Simulation summary

* CF2 adsorbate on non-crystalline SiO2 with an areal density of 4.1 OH groups per nm², 0.69 intact molecules per nm²: rev-vdW-DF2//r²SCAN+rVV10 (remark: the same calculation in r2SCAN+rVV10 missed its lab check; one small patch, and a learned potential made the glass; the surface is metastable, as it has a lower form; at best metastable, as a reacted form is lower in r2SCAN+rVV10) binding energy to the surface (negative if bound) -0.50 eV